{"compound": "MgMnSe2", "space_group": "P4/mmm", "system": "1 + 1 superlattice", "method": "PET-OMat-S (machine-learned potential)", "remark": "not the ground state", "formation energy [eV per atom]": -0.80}
{"compound": "Gd-Lu-Ti-Ir compound GdLuTi4Ir4", "space_group": "P4/nmm", "system": "(2+2) SL", "method": "DFT-PBEsol", "density of states within about 0.4 eV of the Fermi energy [states/eV per atom]": 0.929, "spin polarisation near the Fermi level [%]": -7.29, "largest local magnetic moment (spin contribution) [Bohr magnetons]": 7.099}
{"compound": "chalcopyrite CuGaSe2", "method": "HSE12", "calculated bandgap energy [eV]": 1.74, "measured": "band gap 1.73 eV (chalcopyrite, low temperature)"}
{"compound": "CsRbHfF4Br2", "space_group": "P2/m", "system": "(2+2) SL", "method": "WC", "remark": "doubtful", "direction-averaged hole mass mh (harmonic mean) [m0]": 4.350}